DFT results

- BeZn3Te4 in P-43m, +1.5% biaxial strain in the (001) plane: HSE06 theoretical band-gap energy 2.55 eV
- tetragonal Pt2AuZn3 in #123, under 4.5 GPa pressure: r2SCAN (remark: without LO-TO splitting) highest-frequency Γ mode without LO–TO splitting 218 cm⁻¹
- cubic In2AuAg in #225, at the lattice parameters of Mg2AuAg: PBEsol (remark: doubtful) average electron speed at the Fermi level 10.34 10⁵ m/s
- tetragonal NaBGeO4 in #82: r2SCAN cell volume per atom 11.4 Å^3/atom
- SrSnS2 in R-3m: GLLB-SC reciprocal of the direction-averaged inverse hole effective mass 0.443 mₑ
- cubic NaLi2P in #225: r2SCAN cell volume per atom 15.0 Å^3/atom
- rhombohedral SrPdH6 in #166: PBEsol (remark: without LO-TO splitting) highest-frequency Γ mode without LO–TO splitting 1973 cm⁻¹
- orthorhombic AgAlSTe in #24: r2SCAN electron effective mass 0.22 mₑ
- tetragonal HfRhCuSi2 in #119: r2SCAN cell volume per atom 14.5 Å^3/atom
- orthorhombic VMo in #35, at the lattice parameters of NbMo: LDA D(E) averaged from about 0.2 eV below to about 0.2 eV above E_F 1.125 states/eV per atom
- TiPt2S2Se4 in P3m1, at 1 GPa: r2SCAN+D3(BJ) (remark: without LO-TO splitting) highest-frequency Γ mode without LO–TO splitting 332 cm⁻¹
- rhombohedral Ir4As4Te3Se in #146: HSE06 (remark: doubtful: it includes the strain energy of another functional's geometry) alloy formation enthalpy from the P213 parent compounds IrAsTe and IrAsSe 20.69 meV atom⁻¹
- monoclinic YScCu2Te4 in #10: evGW0@r2SCAN theoretical band-gap energy 0.99 eV
- hexagonal HfTaNb4N6 in #187: r2SCAN+SOC cell volume per atom 10.8 Å^3/atom
- orthorhombic B6N5P in #25: PBEsol VRH shear modulus G 301.4 GPa, E_VRH 687.9 GPa, Poisson's ratio (Hill) 0.141, Vickers hardness (empirical model) 45.51 GPa, polycrystalline P-wave velocity 14.54 km s⁻¹, polycrystalline transverse sound velocity 9.399 km s⁻¹
- monoclinic AlInGa2N2As2 in #6, ε_biax = +1.5% in the (001) plane: r2SCAN maximum distance from Ga to its first-shell neighbors 2.037 angstrom, out-of-plane strain normal to (001) -1.073 %
- orthorhombic ZrRh2Ga in #71: PBEsol cell volume per atom 15.2 Å^3/atom
- triclinic Ta8MnMo in #2: r2SCAN avg. distance from Mn to its 8 NNs 2.714 angstrom
- rhombohedral In7P2As3Sb2 in #160, uniaxial strain ∥ [1-100]: -0.75%: PBEsol lowest optical-branch frequency at the BZ center (negative for an imaginary mode) 21.89 cm⁻¹
- orthorhombic CaZn3O4 in #38: rigid-ion Morse (force field) (remark: without LO-TO splitting) highest-frequency Γ mode without LO–TO splitting 714 cm⁻¹
- trigonal Ti5VC3N3 in #156: SG4 D(E) averaged from about 0.4 eV below to about 0.4 eV above E_F 0.358 states/eV per atom
- cubic Sr2RuAlO6 in #225, +1.5% biaxial strain parallel to (001), zero out-of-plane strain: MS1 (remark: not the ground state; doubtful: the cell isn't fully relaxed) net spin moment 0.30 μB per atom
- monoclinic Hf3S5Se in #8: r2SCAN+D3(BJ) crystallographic density D_x 6.243 g/cc, average distance from each atom to its closest neighbor 2.545 angstrom, lattice constant a 13.48 angstrom, lattice parameter b 3.651 angstrom, c lattice constant 8.689 angstrom, angle β between the conventional lattice vectors a and c 105.4 °
- tetragonal Sc2VAlN in #123: HSE06 D(E) averaged from about 0.2 eV below to about 0.2 eV above E_F 0.321 states/eV per atom, near-E_F spin polarization -14.04 %, maximum site-projected spin moment 1.668 Bohr magnetons
- rhombohedral MgSc2SnO6 in #146: SCAN+rVV10 electron effective mass 0.55 mₑ
- tetragonal Ta2NbSb in #131: PET-MAD-S 1.6 (machine-learned potential) (remark: without LO-TO splitting) highest-frequency Γ mode without LO–TO splitting 247 cm⁻¹
- cubic ScCo2Sn in #225, under 20 GPa pressure: optB86b-vdW net spin moment 0.25 μB per atom [experimental value: ScCo2Sn (Fm-3m) at ambient pressure: saturation moment per atom 0.255 μB (at 4.2 or 5 K)]
- orthorhombic CoMo3 in #71: SevenNet-l3i5 (machine-learned potential) (remark: without LO-TO splitting) highest-frequency Γ mode without LO–TO splitting 222 cm⁻¹
- tetragonal LaZn4Ag2 in #139: r2SCAN crystallographic density D_x 8.092 g/cc, average distance from each atom to its closest neighbor 2.666 angstrom, lattice constant a 6.830 angstrom, c lattice constant 5.421 angstrom, mean distance d_avg of the 9 nearest atoms from the Zn site 2.824 angstrom
- rhombohedral VNb2C2 in #166: PBEsol (remark: without LO-TO splitting) highest-frequency Γ mode without LO–TO splitting 665 cm⁻¹
- K5H3F2 in C2/m: HSE06 (remark: doubtful) reciprocal of the direction-averaged inverse hole effective mass 1.844 mₑ
- orthorhombic LuTaN2O in #46, at the lattice parameters of LaTaN2O: PBEsol lowest optical-branch frequency at the BZ center (negative for an imaginary mode) 58.40 cm⁻¹, average electronic part of the relative permittivity 9.257, directionally averaged long-wavelength refractive index 3.043